Cr on Ge's site in diamond-cubic Ge (Fd-3m) (at the measured lattice, charge 0, spin 1, about Td symmetry, nucleus: Ge with 3 Ge at 2.45 Å and 1 Cr at 2.48 Å, 2.48 Å from the atom with the most spin, mean of 4 alike) was studied in r2SCAN on HSE06 geometries (remark: may be spin-contaminated; the isotropic part lacks core polarization), where its ⁷³Ge isotropic HF parameter a equals 32.1 MHz and its uniaxial part (A∥ − A_iso)/2 of the Ge-73 hyperfine tensor equals 4.05 MHz. The complex formed by an Y atom occupying a Ge lattice site and an Y atom occupying a Ge lattice site (Y_{Ge}–Y_{Ge}) in α-quartz GeO2 (charge -1, spin 1/2, about C1 symmetry, nucleus: Ge with 5 O at 1.78 to 1.93 Å, 1.81 Å from the atom with the most spin) was studied in DD-PBE0 on HSE06 geometries (remark: this charge is never the stable one; the isotropic part lacks core polarization), where its ⁷³Ge isotropic HF parameter a equals 24.1 MHz and its uniaxial part (A∥ − A_iso)/2 of the Ge-73 hyperfine tensor equals 0.37 MHz. Ni on Si's site in zinc-blende SiGe (F-43m) (an ordered alloy, charge -1, spin 1/2, about Cs symmetry, nucleus: Ge with 1 Ni at 2.29 Å and 3 Si at 2.35 to 2.43 Å, 2.29 Å from the atom with the most spin) was studied in r2SCAN on HSE06 geometries (remark: not the lowest state that a search found; not HSE06's ground state; the isotropic part lacks core polarization), where its ⁷³Ge isotropic HF parameter a equals 10.1 MHz and its uniaxial part (A∥ − A_iso)/2 of the Ge-73 hyperfine tensor equals 1.95 MHz.